Simulation summary

DFT (r2SCAN) run on ThMg2Si2 [P4/mmm] finished: total magnetic moment per atom = 0.00 μB per atom